DFT results

crystal; system; theory; remark; O–Si bond length [Å]; d(O–Ir_ads) [Å]
α-cristobalite SiO2(101) with 4.9 single silanols per nm²; "surface O atom (bonded to Si, and to Ir of the adsorbate; 0.4 Å below the adsorbate-free surface's top heavy atom) beside the adsorbed product of the step O-H* + Ir(MeCp)(chd) → O-Ir(chd)* + MeCpH (chd = 1,3-cyclohexadiene), coverage 0.61 per nm²"; r2SCAN+rVV10; the product may have lower forms; 1.62; 1.92